Simulation summary

Formula; Symmetry; Case; Functional; DOS within ~0.4 eV of EF [states/eV per atom]; Degree of spin polarisation around EF [%]; Total spin moment ms of the cell [μ_B]; max. atomic spin moment ms [μ_B]
Rh₃Co₇; Cm, no. 8; Pt replacing Rh (Pt_Rh) (next to 10 Co and 2 Rh), site fraction 1/9; BEEF-vdW; 1.085; -37.10; 42.28; 1.834